DFT results

Compound, Case, Theory, Remark, Result
"amorphous SiO2 with 4.1 OH per nm², carrying the product of O-H* + Ru(acac)2(CO)2 → O-Ru(acac)(CO)2* + Hacac", "reaction Ru(acac)(CO)2* + H2 → RuH(CO)2* + Hacac, in-plane cell area 1.45 nm²", r²SCAN+rVV10, one patch of a glass that a learned potential made; the precursor's own reaction is doubtful; the slab has a lower form, "Bader atomic charge of the Ru atom taking part in the reaction, at the transition state 1.23 e"
"Ru (0001), bare", "reaction Ru(EtCp)2 → C14H17Ru* + H* (by C-H scission; Ru(EtCp)2 = bis(ethylcyclopentadienyl)ruthenium) at a full inhibitor layer of benzenethiol (bound by PhSH → C6H5S* + ½ H2; 1.9 per nm²), less one molecule per cell,, in-plane cell area 1.57 nm²", r²SCAN+rVV10, "an unconfirmed saddle; the inhibitors move aside, over an unknown barrier", "Bader atomic charge of the Ru atom taking part in the reaction, at the transition state 0.09 e; Bader atomic charge of the C atom taking part in the reaction, at the transition state -0.26 e; Bader atomic charge of the H atom taking part in the reaction, at the transition state -0.01 e"